B2GP-PLYP-D3(BJ)//ωB97X-D3(BJ) run on gas-phase dissociative ionization e⁻ + aniline → C6H6N⁺ (SMILES [NH]c1ccccc1) + H + 2 e⁻ (remark: this method's mean absolute error is over its lab check's limit) finished: thermochemical threshold energy at 0 K = 11.77 eV